With DFT (r2SCAN), we obtain for Mn4WN5 [P21, monoclinic] a maximum on-site magnetic moment of 3.74 μ_B, a Js of 0.09 T and a ferromagnetic stabilization energy relative to the lowest competing magnetic order of -248 meV per magnetic atom.
Calculations on EuRuIrAs2 [P4/nmm, tetragonal] with DFT (r2SCAN) yield a volume per atom of 19 A^3/atom.